DFT (PBEsol) run on Ni2CeGe2 (I4/mmm), (100) surface plane, film thickness 4.1 Å finished: work function = 4.13 eV
DFT (PBE) run on Cu3InO2 (R-3m) finished: lattice constant a = 5.908 Å, lattice constant c = 9.872 Å, density = 5.634 g/cm³, mean distance to the nearest neighbour = 1.978 Å, shortest distance between two atoms = 1.869 Å
revPBE run on TiSi (Cmmm), (010) surface plane, film thickness 6.2 Å finished: work function = 3.19 eV
DFT (PBEsol) run on MgSiO3 (C2/m), (001) surface plane, film thickness 11.0 Å finished: surface energy = 1.58 J/m²